RbAlF$_{4}$ in No. 127, wavelength: 589 by HSE06 with independent particles -> HSE06 absorption coefficient at 589 nm 0 per μm, electronic dielectric constant ε$_{∞}$ (HSE06, IPA) 1.98, Abbe number from the HSE06 band structure 133.5